Computed values

Formula & Space group & experiment & Functional & Result \\
\hline
ordered Ti$_{0.25}$Zr$_{0.75}$O$_2$ & I-42m & - & r²SCAN & mass per unit volume 5.615 g/cm^3; average distance from each atom to its closest neighbor 1.981 angstrom; cell length a 5.041 angstrom; lattice constant c 10.46 angstrom; mean Ti-site bond distance (CN = 4) 1.851 angstrom \\
RhRbTe$_2$ & R-3m & - & r²SCAN & mass per unit volume 6.237 g/cm^3; average distance from each atom to its closest neighbor 2.934 angstrom; cell length a 4.131 angstrom; lattice constant c 23.98 angstrom; mean Rb-site bond distance (CN = 6) 3.612 angstrom \\
AgNO$_3$ & R-3c & a = 5.203, c = 17.045 Å (calcite type (NaNO3 structure), hexagonal cell, 437 K); AgNO3 (orthorhombic, Pbca): density = 4352 kg/m³ (293 K) & GGA-PBEsol & mass per unit volume 4.440 g/cm^3; average distance from each atom to its closest neighbor 1.496 angstrom; cell length a 5.094 angstrom; lattice constant c 16.96 angstrom; minimum nearest-neighbour distance for Ag 2.407 angstrom \\
Cd7S2Te5 & R3m & - & r²SCAN & mass per unit volume 5.474 g/cm^3; average distance from each atom to its closest neighbor 2.710 angstrom; cell length a 4.499 angstrom; lattice constant c 77.28 angstrom; mean Cd-site bond distance (CN = 4) 2.761 angstrom \\
BeSe & P4$_2$/mnm & BeSe (sphalerite, F-43m): density = 4.315 g/cm³ & r²SCAN & mass per unit volume 4.045 g/cm^3; average distance from each atom to its closest neighbor 2.215 angstrom; cell length a 6.274 angstrom; lattice constant c 3.670 angstrom; mean Se-site bond distance (CN = 4) 2.239 angstrom \\
Ga$_3$CdRh$_2$ & Fmmm & - & r²SCAN & mass per unit volume 8.171 g/cm^3; average distance from each atom to its closest neighbor 2.572 angstrom; cell length a 5.679 angstrom; lattice parameter b 8.342 angstrom; lattice constant c 9.049 angstrom; mean Ga-site bond distance (CN = 10) 2.828 angstrom \\
Co$_3$Ir$_5$ & P4/mmm & - & r²SCAN & mass per unit volume 18.09 g/cm^3; average distance from each atom to its closest neighbor 2.603 angstrom; cell length a 2.681 angstrom; lattice constant c 14.54 angstrom; mean Co-site bond distance (CN = 12) 2.629 angstrom \\
Bi2N & I41/amd & - & r²SCAN & mass per unit volume 11.16 g/cm^3; average distance from each atom to its closest neighbor 2.519 angstrom; cell length a 5.142 angstrom; lattice constant c 9.723 angstrom; mean Bi-site bond distance (CN = 3) 2.555 angstrom \\